Calculated properties

| Compound | Case | Method | Remark | Mean initial-state In 3d core-electron binding energy shift (ΔCEBE) induced by the defect on 2 atoms lying 4.2 Å from its centre [eV] | O 1s ΔBE due to the defect (initial state, single atom, r = 4.2 Å from the defect centre) [eV] | Mean initial-state As 3d core-electron binding energy shift (ΔCEBE) induced by the defect on 2 atoms lying 4.3 Å from its centre [eV] | O 1s ΔBE due to the defect (initial state, single atom, r = 4.4 Å from the defect centre) [eV] | As 3d ΔBE due to the defect (initial state, single atom, r = 4.5 Å from the defect centre) [eV] | O 1s ΔBE due to the defect (initial state, single atom, r = 4.6 Å from the defect centre) [eV] |
|---|---|---|---|---|---|---|---|---|---|
| Al₂O₃/In₀.₅Ga₀.₅As(110) stack | Ga dangling bond (backed by three As) with Si in place of the Ga (charge +2; 1.4 Å into the In0.5Ga0.5As from the interface; nearest its centre are Si at 0.0 Å, As at 2.3 Å and As at 2.3 Å) in a stack | PBEsol on HSE06 geometries | atoms' shifts narrowly missed their lab check; one small model of the interface; the alloy is an ordered stand-in | 0.51 | 0.32 | 0.44 | 0.37 | 0.39 | 0.38 |